Calculated properties

r2SCAN meta-GGA predicts that Mg4RhGa in I4/mcm has a wavelength (dip in reflectance) of 410 nm and a reflectance (dip in reflectance) of 51 %.
r²SCAN+rVV10 gives Bi8Te9 in R-3m a mean Bader charge (Bi) of 0.59 e and a mean Bader charge (Te) of -0.52 e.